Calculated properties

[r2SCAN+SOC] Na2YBiSe4 (P2/m) (remark: doubtful): electron effective mass = 0.36 electron masses
[PBEsol] CsBaCl3 (P4/mbm): electron effective mass = 0.43 electron masses
[PBEsol] In2Ga2AlN5 (R3m): electron effective mass = 0.09 electron masses
[SCAN] CdZn2S3 (I-4m2): electron effective mass = 0.18 electron masses
[HSE06] Cu2MgSiS3Te (Cm): electron effective mass = 0.28 electron masses
[PBEsol] CdAlGaSe2Te2 (C2): electron effective mass = 0.16 electron masses
[PBEsol] OsRuP4 (P2/m): electron effective mass = 0.78 electron masses
[mTASK] SBN50 (P2/m): electron effective mass = 0.86 electron masses
[r²SCAN] In3Ga2AlN6 (P3m1): electron effective mass = 0.11 electron masses
[HSE06] magnesium boronitride (P4/mmm): electron effective mass = 0.32 electron masses
[WC] MgZnO2 (R3m), (0001) plane strained biaxially by +2%: electron effective mass = 0.23 electron masses
[PBEsol] Al2VAsO8 (F-43m): electron effective mass = 0.42 electron masses
[HSE06] Sn2Te5 (C2/m) (remark: doubtful): electron effective mass = 0.20 electron masses
[r²SCAN] AlIn2GaO4F4 (Cm): electron effective mass = 0.35 electron masses
[HLE17] LiIn3Sb2Te2 (P-4m2): electron effective mass = 0.07 electron masses
[HSE06] Gd6TeO12 (R-3): electron effective mass = 0.62 electron masses